Calculated properties

Formula & Symmetry & Case & Theory & Result \\
\hline
B$_{5}$AlN$_{4}$P$_{2}$ & R3 & - & r2SCANh & calculated direct gap E$_{g}$,dir 3.569 eV \\
trigonal ZrHfSnTe6 & P3m1, No. 156 & - & rev-vdW-DF2 & cell volume per atom 30.9 Å³ per atom \\
CuPt-ordered In$_{2}$AsSb & R3m & at 4 GPa & DFT (r2SCAN) & (V − V$_{0}$)/V$_{0}$ -6.688 % \\
H$_{5}$NCl$_{2}$ & Imm2 & - & r2SCAN+D3(BJ) & cell volume per atom 13.4 Å³ per atom \\
BaBi2Al2O7 & R32 & -3% uniaxial strain along [0001], other dimensions held & HSE06+BSE & binding energy of the lowest Q = 0 exciton 0.711 eV; excitation energy of the lowest-lying bright excitonic state 3.877 eV; refractive index n at 589 nm with electron-hole interaction 2.043 \\
Y2NiZn & P21/m & +1.6% uniaxial strain along [001] & DFT (r2SCAN) & a 5.792 Å; cell parameter along the b axis 4.376 Å; unit-cell edge length c 7.423 Å; calculated density 5.786 g/cm³; mean nearest-neighbor separation 2.754 Å; shortest Y–neighbor distance in the first coordination shell 2.783 Å \\
Mn$_{2}$FeCo & Amm2 & +0.5% biaxial strain in the (001) plane & PET-MAD-S 1.6 (machine-learned potential) & cell volume per atom 10.2 Å³ per atom \\
ZrPt2In & Fm-3m & - & hybrid DFT (HSE06) & average DOS within approximately ±0.4 eV of the Fermi level 0.468 states/eV per atom \\
TaCoSe5 & Cmcm & +0.75% uniaxial strain along [100] & PBEsol+DMFT & largest local d moment surviving at long times in the paramagnet 0.256 Bohr magnetons; max. d-shell μ$_{inst}$ 1.379 Bohr magnetons; QP mass enhancement 1.174 \\
MnPd$_{2}$Ga & I4/mmm & - & DFT (PBEsol) & net magnetic moment μ 1.02 Bohr magnetons per atom \\
VSn4 & I-42m & +2% uniaxial strain along [100] & DFT (PBEsol) & cell volume per atom 23.7 Å³ per atom \\
C$_{2}$H$_{3}$AgClN & P2$_{1}$/m & at 3 GPa & r2SCAN+D3(BJ) & cell volume per atom 11.5 Å³ per atom \\